Simulation summary

compound  space group  case  method  result
CaZr$_{3}$N$_{4}$  #194  -  DFT-r2SCAN  reflectivity at 450 nm 15 %; reflectivity at 550 nm 36 %; reflectivity at 633 nm 83 %; reflectivity at 650 nm 84 %
Mg$_{4}$ScS$_{5}$  #139  -  DFT-r2SCAN  imaginary dielectric function ε$_{2}$ (interband only) at 0.5 eV 0.06; imaginary dielectric function ε$_{2}$ (interband only) at 0.75 eV 1.3; imaginary dielectric function ε$_{2}$ (interband only) at 1 eV 0.69; imaginary dielectric function ε$_{2}$ (interband only) at 1.25 eV 1.8; imaginary dielectric function ε$_{2}$ (interband only) at 1.5 eV 1.0; imaginary dielectric function ε$_{2}$ (interband only) at 2 eV 0.90
AcTeF  P-6m2  -  r2SCAN+rVV10  splitting of the top two valence bands 0.00 eV
Zr2Ni2Cu  Immm  -  DFT-r2SCAN  imaginary dielectric function ε$_{2}$ (interband only) at 0.5 eV 61; imaginary dielectric function ε$_{2}$ (interband only) at 0.75 eV 48; imaginary dielectric function ε$_{2}$ (interband only) at 1 eV 41; imaginary dielectric function ε$_{2}$ (interband only) at 1.25 eV 33; imaginary dielectric function ε$_{2}$ (interband only) at 1.5 eV 30; imaginary dielectric function ε$_{2}$ (interband only) at 2 eV 22
Mg$_{3}$NiIr$_{2}$  #65  Mössbauer hyperfine parameters of 193Ir  DFT-r2SCAN  chemical isomer shift of Ir relative to iridium metal -0.14 mm/s
YNi$_{2}$Cu  #166  -  DFT-r2SCAN  per-atom electron population of the occupied Y(4d) states 2.1; barycentre of the filled part of the Y 4d band referenced to the Fermi energy -2.48 eV; per-atom electron population of the occupied Ni(3d) states 8.9; barycentre of the filled part of the Ni 3d band referenced to the Fermi energy -1.72 eV; per-atom electron population of the occupied Cu(3d) states 9.7; barycentre of the filled part of the Cu 3d band referenced to the Fermi energy -3.18 eV
MnFeS$_{3}$  #11  -  DFT-r2SCAN  first-order pressure coefficient of the electronic gap 3.9 meV/GPa; calculated volume deformation potential of the band gap a$_{V}$ -0.22 eV; calculated V(∂E$_{g}$^dir/∂V) -0.48 eV; volume dependence of the magnetic moment, ∂ln m/∂ln V 0.66; inverse volume compressibility 55.5 GPa
YMg$_{2}$Si$_{2}$  #139  -  DFT-r2SCAN  optical dielectric constant (real part, 633 nm) 2.0; ε″(633 nm) 15